BEEF-vdW predicts that Sb incorporated on the Sn sublattice (SbSn) in Sc1 Sn2 Zr3 (P-4m2, No. 115) (substitution level 1/8) has a density of states within about 0.4 eV of the Fermi energy of 0.901 states/eV per atom.

DFT-r2SCAN predicts that the neutral La vacancy (VLa) in Al4 Au3 La2 Pt1 (P-4m2, No. 115) (30 atoms per supercell) has a density of states within about 0.4 eV of the Fermi energy of 0.508 states/eV per atom.

DFT-r2SCAN predicts that Nb2Cr3Al (R-3m) has a density of states within about 0.4 eV of the Fermi energy of 0.592 states/eV per atom.

DFT-PBEsol predicts that RuPt (R-3m) has a density of states within about 0.4 eV of the Fermi energy of 1.289 states/eV per atom.